Simulation summary

According to HSE06, an oxygen self-interstitial in polar orthorhombic HfO₂ (Pca2₁) (charge -1, spin 1/2, about C1 symmetry, nucleus: Hf with 8 O at 2.06 to 2.49 Å, 2.1 Å from the atom with the most spin) (remark: this charge is never the stable one; the electron may be partly the host's own; the isotropic part lacks core polarization) has a ¹⁷⁷Hf isotropic hyperfine parameter a_iso of -25.5 MHz and a dipolar ¹⁷⁷Hf hyperfine coupling constant T (A∥ = a_iso + 2T) of 0.89 MHz.